With CCSD(T)//ωB97X-D3(BJ), we obtain for the reaction NiI(NH$_2$)(g) + e⁻ → NiI⁻(g) + NH$_2$(g) (remark: not checked against measurements; a ground state's spin is unsure) a 0 K thermochemical limit for the reaction of 1.58 eV.
Calculations on the reaction Si3H8(g) → SiH(SiH3)2* + H* (dissociative adsorption) at two neighbouring rebonded atoms at a step's foot (bare Si and bare Si) on rebonded SB steps on clean Si(001)-(2×1) (4.73 nm² surface cell) with HSE06-D3(BJ)//r2SCAN+rVV10 (remark: r2SCAN+rVV10 missed its lab check on barriers; a structure isn't fully relaxed; other bonds change too; the steps were kept buckled, though a level form with spins is lower in some methods) yield a reverse barrier of 2.13 eV.
Calculations on Au$_5$Sr (P6/mmm) with r2SCAN + SOC (remark: not checked against measurements) yield a G/A (ballistic) across (0001) of 0.643 ×10¹⁵ S/m², a G/A (ballistic) across (10$\bar{1}$0) of 0.408 ×10¹⁵ S/m², a G/A (ballistic) across (11$\bar{2}$0) of 0.423 ×10¹⁵ S/m², a G/A (ballistic) across (10$\bar{1}$1) of 0.585 ×10¹⁵ S/m² and an orientation-averaged ballistic conductance per unit area of 0.515 ×10¹⁵ S/m².
With RPBE + a Boltzmann size-effect model, we obtain for fluorite-type CoSi$_2$ (Fm$\bar{3}$m) (orientation-averaged, single crystal, diffuse surface scattering (p = 0)) (remark: not checked against measurements; its bulk resistivity comes from a calculation that missed its lab check) an electrical resistivity as a 5 nm thin film at 295 K of 19.5 μΩ·cm, an electrical resistivity as a 10 nm thin film at 295 K of 15.0 μΩ·cm, an electrical resistivity as a 20 nm thin film at 295 K of 12.7 μΩ·cm and an electrical resistivity as a 50 nm thin film at 295 K of 11.3 μΩ·cm.
With DFT-r2SCAN, we obtain for Mo substituting for Si at the asymmetric 60° grain boundary (-9 3 4)/(-5 -1 20) in C11b MoSi2 (energetically preferred among the arrangements tried, N$_{antisite}$/A = 1.66 nm⁻²) (remark: not checked against measurements; a lower structure may exist) a mean E$_{seg}$ per antisite atom (vs. substitutional site in bulk MoSi$_2$, negative = bound) of -3.88 eV.
Calculations on the reaction O-H* + HfCp(OMe)3 → O-Hf(C5H5)(OMe)2* + MeOH (HfCp(OMe)3 = (cyclopentadienyl)trimethoxohafnium) at a full inhibitor layer of bis(dimethylamino)dimethylsilane (bound by SiMe2(NMe2)2 + H* → SiC4H12N* + C2H7N; 1.7 per nm²), less one molecule per cell, on amorphous HfO$_2$ film surface with an areal OH density of 6.7/nm² (lateral cell area 1.19 nm², under 10 Pa of gas) with transition-state theory on r2SCAN+rVV10 (remark: not checked against measurements; one patch of a glass that a learned potential made; with estimated vibrations) yield an Arrhenius activation energy for reaction from the adsorbed state (250 °C) of 0.46 eV, a log10 of the prefactor of the reaction from the adsorbed state in s⁻¹ at 250 °C of 13.1, a decadic logarithm of the rate coefficient in s⁻¹ for reaction out of the adsorbed state at 250 °C of 8.7 and a log10 of the reaction probability per surface collision at 250 °C of 0.0.
Calculations on a free-standing (011) slab of polar orthorhombic (Pca21) Hf$_{0.5}$Zr$_{0.5}$O$_2$ with 8 cation layers (P$_s$ along c, interleaved Hf and Zr atomic layers, double-sided H$_2$O adsorption, 4 per side per 37 Å² cell) with r2SCAN+rVV10 (remark: not checked against measurements; includes the effect of the field from its faces' net charge) yield a surface excess energy per unit area relative to the parent crystal and gaseous H$_2$O at 0 K, averaged over both sides of -0.307 J m⁻² and an energy with respect to the bulk monoclinic (P21/c) phase and isolated H$_2$O at 0 K of -51.1 meV per cation.
Calculations on an O vacancy near the interface of amorphous Al2O3 on amorphous InGaZnO4 (1.5 Å into the amorphous InGaZnO4 from interface 1, total charge +2, reaction: H in the O vacancy + H on a nearby anion → the vacancy + H2) with HSE06 + transition-state theory with a kT/h prefactor (remark: one path at one site in one model; not checked against measurements) yield a lg(k$_f$/s⁻¹), ZPE-corrected, at 125 °C of -3.5 and a lg(k$_f$/s⁻¹), ZPE-corrected, at 400 °C of 3.4.
Calculations on an O atom (bonded to 2 In, 1 Ga and 1 Zn; 3.63 Å from the defect) at an O vacancy (charge +2; the missing O was bonded to 3 In and 1 Zn; nearest metals In at 2.1 Å, Zn at 2.2 Å, In at 2.4 Å, In at 2.9 Å and Ga at 3.0 Å) in InGaZnO$_4$ in the amorphous phase with DFT-r2SCAN (remark: not checked against measurements; a learned potential made the glass; without the cell's charged background, about 0.2 eV higher per unit of positive charge; with the core hole its sign may differ) yield an initial-state ΔBE(O 1s) vs. the O mean in the defect-free film of 0.35 eV and a change in the atom's initial-state O 1s binding energy on introducing the defect of -0.13 eV.
Calculations on the reaction H(surface) + HF(g) → F(surface) + H2(g) on Si$_{0.5}$Ge$_{0.5}$(100)(2×1) with one H per dimer atom, after H-to-F exchange of 4.9 H/nm² (1.23 nm² surface cell) with rev-vdW-DF2//r2SCAN+rVV10 (remark: r2SCAN+rVV10 missed its lab check on metals; a rebuilt layer, which a real surface needn't reach; one random arrangement of the alloy) yield an average ΔE of reaction over the coverage range from zero to the present coverage of -0.90 eV and an interval-averaged reaction energy (coverage from 3.3/nm² to the current coverage) of -0.70 eV.
With ωB97M-V//ωB97X-D3(BJ), we obtain for the gas-phase dissociative electron attachment e⁻ + AlF3(SMe2) → AlF2(SMe2) + F⁻ (remark: not checked against measurements) a 0 K thermochemical limit for the reaction of 3.74 eV.
With DFT-r2SCAN, we obtain for N-site Si in wurtzite GaN (charge 0, Cs but nearly C3v symmetry, local vibrational mode: the 3rd highest of 3, in a phonon gap) (remark: its lab check passed, but had no case like this) a mode frequency (harmonic) of 400 cm-1 and a harmonic LVM frequency ω with ³⁰Si instead of ²⁸Si as the defect Si atom of 393 cm-1.
With LAK on r2SCAN geometries, we obtain for an O atom (bonded to 2 In and 1 Ga; 3.67 Å from the defect) at an O vacancy (charge +2; the missing O was bonded to 1 In and 2 Ga; nearest metals Ga at 2.1 Å, In at 2.4 Å, Ga at 2.6 Å, In at 3.3 Å and In at 3.3 Å) in amorphous In-Ga oxide (In:Ga = 2:1) (remark: such values missed their lab check; a learned potential made the glass) a ¹⁷O quadrupole coupling C_Q (eQV_zz/h) of 3.90 MHz.
With r2SCAN on r2SCAN+rVV10 geometries, we obtain for a surface Co atom (bonded to H and 9 Co; level with the adsorbate-free surface's top heavy atom; one of 2 alike) beside reacted SiHMe3 (split into C3H9Si (on Co) and H (on Co)) on pristine Co(0001) (adsorbate coverage of 1.19 per nm²) (remark: other products may be lower) a Bader charge on Co in the ground state of 0.07 e, a net Bader charge of the core-ionized cobalt atom, core-hole charge included of -0.05 e, a local spin magnetic moment on Co in the ground state of 1.81 μ_B and a local spin magnetic moment on Co in the core-hole state of 0.47 μ_B.
With transition-state theory on r2SCAN+rVV10, we obtain for the reaction Mo(MeCp)(CO)2(NO) → C8H6MoNO3* + H* (by C-H scission; Mo(MeCp)(CO)2(NO) = dicarbonyl(methylcyclopentadienyl)(nitrosyl)molybdenum) on bare Cu(111) surface (lateral cell area 0.88 nm², under 10 Pa of gas) (remark: this method missed its lab check on sticking probabilities; a lower path may exist; with estimated vibrations) a log10 of the prefactor of the reaction from the adsorbed state in s⁻¹ at 250 °C of 12.5 and a decadic logarithm of the rate coefficient in s⁻¹ for reaction out of the adsorbed state at 250 °C of -1.6.
With CCSD(T)//ωB97X-D3(BJ), we obtain for the removal of CO from gaseous RhF(CO)$_3$ to leave RhF(CO)$_2$ (remark: not checked against measurements) a BDE at 0 K of 1.24 eV.